DFT results

Within r2SCAN, K in Ni at 750 K is found to have a free energy of segregation to grain boundaries of -1.943 eV, a segregation energy at the deepest site of -2.015 eV and a volume added per dissolved atom of 13.134 Å³.
Re in the Pt matrix (T = 500 K) was studied in r2SCAN, where its free energy of segregation to grain boundaries equals -0.096 eV, its segregation energy at the deepest site equals -0.360 eV and its volume added per dissolved atom equals -1.159 Å³.
Within r2SCAN, Br in the W matrix (T = 900 K) is found to have a free energy of segregation to grain boundaries of -1.821 eV, a segregation energy at the deepest site of -3.204 eV and a volume added per dissolved atom of 1.502 Å³.
Within r2SCAN, O in the Ni matrix (T = 700 K) is found to have a free energy of segregation to grain boundaries of -1.430 eV, a segregation energy at the deepest site of -1.776 eV and a volume added per dissolved atom of 12.342 Å³.
Ge in W at 400 K was studied in r2SCAN, where its free energy of segregation to grain boundaries equals -1.483 eV, its segregation energy at the deepest site equals -1.839 eV and its volume added per dissolved atom equals -1.419 Å³.
Mn in Ti at 400 K was studied in r2SCAN, where its free energy of segregation to grain boundaries equals -0.153 eV, its segregation energy at the deepest site equals -0.250 eV and its volume added per dissolved atom equals -2.572 Å³.
Al in the Ag matrix (T = 450 K) was studied in r2SCAN, where its free energy of segregation to grain boundaries equals -0.137 eV, its segregation energy at the deepest site equals -0.236 eV and its volume added per dissolved atom equals -2.461 Å³.
Within r2SCAN, H in the Ir matrix (T = 550 K) is found to have a free energy of segregation to grain boundaries of -0.563 eV, a segregation energy at the deepest site of -0.922 eV and a volume added per dissolved atom of 2.617 Å³.